First-principles data

Crystal	Symmetry	Case	Method	Remark	Result
interfacial Nb in the Mo(110)/N-TaN(0001) coincidence interface (N-terminated TaN, WC structure type)	-	one impurity atom per 1.05 nm², near-coincidence match of 15:14 surface cells, in-plane rotation 0.4°, misfit accommodated by straining TaN 1.4% and -0.7%	r2SCAN meta-GGA	not checked against measurements; an idealized interface, with no sites tried inside the TaN; the fracture surfaces are metastable	free-surface segregation energy from a substitutional site in bulk Mo (negative if bound) (solute on the TaN fracture surface) -2.40 eV
HfH(NH<sub>2</sub>)Cl<sub>2</sub> adsorbed on the Hf/N-terminated HfN(100) surface	-	-	rev-vdW-DF2	-	net Bader charge on the adsorbate -0.82 e; work function change on adsorption (one adsorbate per 1.03 nm²) 0.28 eV; highest harmonic wavenumber of the adsorbate 3423 cm-1
Ir(CH<sub>2</sub>CHCH<sub>2</sub>)(CO)<sub>3</sub>(ads) → Ir(CH<sub>2</sub>CHCH<sub>2</sub>)(CO)<sub>2</sub>(ads) + CO(ads) on Ir(100)	-	-	harmonic transition-state theory on rev-vdW-DF2	this method missed its lab check on barriers; it probably has a faster way to split	log10 of the forward rate constant in s⁻¹ (200 °C) 12.3; log10 of the forward rate constant in s⁻¹ (300 °C) 12.4; log10 of the forward rate constant in s⁻¹ (400 °C) 12.5; log10 of the backward rate constant in s⁻¹ (300 °C, per site at unit coverages) 7.5; log10 of the reaction probability per collision from the gas (300 °C) 0.0
non-crystalline In-Ga oxide of metal composition In:Ga = 1:2	-	Ga atom (bonded to 4 O; to 5 O without the defect; 2.42 Å from the defect) at an O vacancy holding one H (charge +1; as H on metal; the missing O was bonded to 1 In and 2 Ga; nearest metals Ga at 1.7 Å, In at 2.2 Å, Ga at 2.4 Å, In at 3.2 Å and Ga at 3.6 Å)	LAK on r²SCAN geometries	such values missed their lab check; a learned potential made the glass	quadrupole coupling C_Q of ⁷¹Ga 18.8 MHz
RuSi (ruthenium monosilicide)	Pm-3m	Br at a vacancy trap on the Si sublattice, Br adjacent to 8 Ru and 6 Si	RPBE on rescaled r²SCAN geometries	not checked against measurements; the small cell strains the interstitial, raising its energy	binding energy of interstitial Br to the vacancy (positive if they attract, without zero-point energy) 5.62 eV; binding energy of interstitial Br to the vacancy (positive if they attract, with zero-point energy from r2SCAN) 5.62 eV
amorphous In-Ga-Zn oxide (In:Ga:Zn = 1:4:1)	-	Zn atom (bonded to 4 O at 1.94 to 2.06 Å), defect-free, quenched sample 7	HSE06 on r²SCAN geometries	such values missed their lab check; a learned potential made the glass	quadrupole coupling C_Q of ⁶⁷Zn -23.2 MHz
anatase TiO2	I41/amd	Cr on Ti's site, net spin 1 μB at charge +1 and 2 μB at charge 0	HISS + one-dimensional multiphonon theory with HSE06 coupling	other routes probably dominate; such values missed their lab check badly, and real capture can be far faster	direct multiphonon capture cross-section at 300 K (electron capture at charge +1) 4.9e-21 cm²
adsorbate-free Cu(100)	-	C atom (bonded to H and 2 C, and to Cu of the surface) of intact adsorbed hexafluoroacetylacetone (enol), adsorbed at an areal density of 0.99/nm²	r²SCAN on r²SCAN+rVV10 geometries	-	Bader charge of C (ground state) -0.13 e; Bader charge of C (with the core hole, counting its charge) -1.23 e; adsorbate's gain of Bader electrons with the core hole (which overstates the charge transfer) 0.73
Co substituting for Ni at the Σ3 (111)[1-10] symmetric tilt grain boundary in CsCl-type NiAl	-	1.76 at/nm² of solute	DFT (PBEsol)	the functionals differ on the solute's moment	magnetic moment of the Co solute 0.00 μB
CaCd<sub>2</sub>Cu<sub>9</sub>	P4/mbm	relaxed using the r2SCAN functional	r2SCAN meta-GGA	-	product ρλ of resistivity and mean free path (constant mean free path, along a) 10.3 ×10⁻¹⁶ Ω m²; product ρλ of resistivity and mean free path (constant mean free path, along c) 13.1 ×10⁻¹⁶ Ω m²; product ρλ of resistivity and mean free path (constant mean free path, from the conductivity's mean over directions) 11.1 ×10⁻¹⁶ Ω m²
O vacancy defect near the interface of an amorphous SiO<sub>2</sub> film with a β-Ga<sub>2</sub>O<sub>3</sub>(010) substrate	-	site in the amorphous SiO<sub>2</sub> film, 0.4 Å off interface 1, bonds to 2 gallium and 1 silicon	HISS	one site in one model; not converged with the cell's size; the same calculation in HSE06 missed its lab check	effective correlation energy U (charge +1) -1.38 eV
shorted PbZr<sub>0.5</sub>Ti<sub>0.5</sub>O<sub>3</sub>-based FeCAP (P4mm phase, (001) orientation) with Ir(001) electrodes	-	17 cation layers thick, (Zr,Ti)O<sub>2</sub>-terminated, ordered alloy, fcc Ir electrodes strained to the film, abrupt single-domain model	PBEsol on r²SCAN+rVV10 geometries	not checked against measurements; carriers spilled into the film in r2SCAN+rVV10, so barriers and fields reflect a pinned band edge, not the interface	out-of-plane electric field in the film (negative if it opposes the polarization) -3.2 MV/cm
(Ba, Ta) co-doped monoclinic Hf<sub>0.5</sub>Zr<sub>0.5</sub>O<sub>2</sub> (P21/c) with 3.12% Ba and 6.25% Ta on the cation sites	-	fully relaxed, single Zr<sub>15</sub>Hf<sub>14</sub>Ta<sub>2</sub>BaO<sub>64</sub> SQS	r²SCAN+rVV10	not checked against measurements	shortest edge of the pseudocubic cell 5.122 Å; middle edge of the pseudocubic cell 5.224 Å; longest edge of the pseudocubic cell 5.273 Å
4H-SiC(0001), with one OH on each top Si atom	-	ordered monolayer of the aminosilane C15H36N2Si (O-H* + R-SiMe2(NMe2) → O-SiMe2R* + HNMe2, R = 11-aminoundecyl), molecular coverage 2.44 nm⁻², 1 per periodic cell	r²SCAN+rVV10 on rev-vdW-DF2 geometries	this kind of calculation missed its lab check; on the hexagonally stacked one of this polytype's two terraces; such changes were mostly too negative; the uncoated slab has two close forms, which differ in work function	change in work function on coating (the step in the vacuum level, with no band bending) 0.61 eV
silicon–chlorine bond cleavage by NH<sub>3</sub> in aqueous media on a halogen-etched silicon surface modeled as a Si(SiH<sub>3</sub>)<sub>3</sub>–Cl cluster	-	with 3 extra explicit water molecules and 1 M etchant, via an associative route	r²SCAN-D4/SMD//B3LYP-D4	this method missed its lab check; no saddle was found, so a constrained structure stands in for it	Gibbs energy of the second transition state relative to the separated reactants (Si-Cl breaks, 25 °C) 42.4 kJ/mol
antiferrodistortive STO	-	palladium substitutional on titanium, total magnetization (μB): 1 for q = -1, 2 for q = -2	r2SCAN meta-GGA	depends on the cell's size; may include a distortion of the host itself; from an extrapolated curve; such values missed their lab check	relaxation energy (charge -2, from the geometry of charge -1) 1.01 eV; Huang Rhys factor (charge -2, from the geometry of charge -1) 26